Crystal	Space group	Case	Functional	Remark	Surface energy [J/m²]
SrSn2As2(11-20)	R-3m	4.2 Å thick layer	HSE	doubtful: it includes the strain energy of another functional's geometry	0.5
Ti3Co2Al3(10-10)	P-62m	11.6 Å thick layer	PET-OMat-S (machine-learned potential)	-	2.2